[PBEsol ΔSCF on r²SCAN+rVV10 geometries] bare amorphous InGaZnO4, Cl atom (bonded to Al, and to Zn of the surface) of intact adsorbed AlMe2Cl, coverage 0.86 per nm² (remark: its lab check passed, but had no case like this; one small patch, and a learned potential made the glass; at best metastable, as a reacted form is lower): Cl 2p3/2 core-level binding energy (CLBE, from the surface's pre-adsorption vacuum level, aligned to one measured peak) = 205.12 eV